When SiS2-type BeCl2 is calculated with r²SCAN+rVV10, the energy of formation is -1.69 eV/atom. Experimentally, BeCl2 (Ibam) has a formation enthalpy of -494 kJ/mol (SiS2 type).
We ran r²SCAN+rVV10 on MgSeO3 (Pnma) and found that its energy of formation is -1.81 eV/atom. In the lab, MgSeO3 (phase not stated) shows a formation enthalpy of -900.34 kJ/mol (298.15 K, solution calorimetry).
When galena (PbS) is calculated with HSEsol, the energy of formation is -0.56 eV/atom. As measured, it has a formation enthalpy of -98.32 kJ/mol, or -0.5095 eV/atom (single crystal, 298.15 K).
When baddeleyite TiO2 is calculated with DFT (r2SCAN), the energy of formation is -3.30 eV/atom. Experiment gives TiO2 (phase not stated) a formation enthalpy of -3.261 eV/atom (298 K).
When the barium silver gallium telluride Ba3AgGaTe5 (Pnma, no. 62) is calculated with r²SCAN+rVV10, the energy of formation is -1.34 eV/atom.
We ran r²SCAN+rVV10 on the rubidium lead fluoride RbPbF3 (R3c, no. 161) and found that its energy of formation is -2.71 eV/atom.
When the cesium gallium oxide Cs3GaO3 (P21/c, no. 14) is calculated with DFT (r2SCAN), the energy of formation is -1.71 eV/atom.
We ran DFT (r2SCAN) on Li3Pd2Tl4 (P-3m1) and found that its energy of formation is -0.28 eV/atom.